DFT results

With DFT-LDA, we obtain for charge-compensated Sr-doped tetragonal Hf0.5Zr0.5O2 (P42/nmc) with Sr on 3.12% of cation sites and vacancies on 1.56% of O sites (epitaxial constraint: polar phase (001), biaxial strain -1%, orientation of lowest energy for this phase, 1 SQS, Zr16Hf15SrO63) (remark: not checked against measurements) a ⟨ε_∞⟩ of 5.34. With PBEsol on r2SCAN geometries, we obtain for the (4,2) single Shockley-type stacking fault on (0001) in SiC (P63mc, hexagonal) (6H polytype, Zhdanov notation read towards the Si face) an electron potential energy discontinuity at the fault, positive if higher on the cation-face side of 0.000 eV. Calculations on the Co monomer on a monolayer of Al strained pseudomorphically to Ru(0001) with r2SCAN+rVV10 (remark: this method missed its lab check on metal adatoms; functionals disagree on its spin; the added element's arrangement is assumed) yield an E_ads (vs. isolated atom, negative = bound) of -3.354 eV. With r²SCAN, we obtain for an O atom (bonded to 2 Ga and 1 Zn; 1.70 Å from the defect) at interstitial H (charge +1; as a hydroxyl; nearest metals Zn at 2.3 Å, Zn at 2.5 Å, In at 2.7 Å, Ga at 2.9 Å and Ga at 3.0 Å) in amorphous 2:2:1 indium-gallium-zinc oxide (remark: not checked against measurements; a learned potential made the glass; includes a lasting rearrangement of the glass; without the cell's charged background, about 0.2 eV higher per unit of positive charge; with the core hole its sign may differ) an initial-state O 1s core-level shift (CLS) from the mean O binding energy in the defect-free film of 0.17 eV and an O 1s BE shift (initial state only, same atom, defective minus pristine) of 0.56 eV.